Simulation summary

When CsCo20As6 [Cm] is calculated with r2SCAN, the rigidity modulus is 25 GPa and the Young's modulus is 65 GPa.

When Ba3Zr3O8 [P4/mmm] is calculated with r2SCAN, the rigidity modulus is 83 GPa and the Young's modulus is 204 GPa.

We ran r2SCAN+rVV10 on orthorhombic Ba₅P₃ [Cmcm, No. 63] and found that its rigidity modulus is 8 GPa and its Young's modulus is 20 GPa.

We ran r2SCAN on monoclinic sodium orthoantimonate (Na₃SbO₄) [P2/c, No. 13] and found that its rigidity modulus is 51 GPa and its Young's modulus is 126 GPa.

When Ruddlesden–Popper NaLaTiO₄ is calculated with r2SCAN, the rigidity modulus is 55 GPa and the Young's modulus is 144 GPa.

When rhombohedral Ba₃Si₂Po₆ [R3̄c, No. 167] is calculated with r2SCAN, the rigidity modulus is 10 GPa and the Young's modulus is 26 GPa.

When YBiOS2 [P4/nmm] is calculated with r2SCAN, the rigidity modulus is 26 GPa and the Young's modulus is 70 GPa.

We ran r2SCAN+rVV10 on Zn4Re2Te5O26 [P-3] and found that its rigidity modulus is 45 GPa and its Young's modulus is 110 GPa.

When LuCu4Ag [F-43m] is calculated with LDA, the rigidity modulus is 55 GPa and the Young's modulus is 147 GPa.

When cubic In₂Cr₃O₁₂ [P2₁3, No. 198] is calculated with r2SCAN, the rigidity modulus is 24 GPa and the Young's modulus is 60 GPa.

When tetragonal TiTa₄Si₂Sb [I4/mcm, No. 140] is calculated with r2SCAN, the rigidity modulus is 115 GPa and the Young's modulus is 289 GPa.

When monoclinic Ag₂MgHfO₄ [C2/c, No. 15] is calculated with r2SCAN, the rigidity modulus is 38 GPa and the Young's modulus is 104 GPa.